compound	space group	theory	R at λ = 450 nm [%]	R at λ = 550 nm [%]	R at λ = 633 nm [%]	R at λ = 650 nm [%]
In2Se	P-3m1	r2SCAN+rVV10	60	62	53	52
ScHfZn	I4mm	r2SCAN	49	50	52	52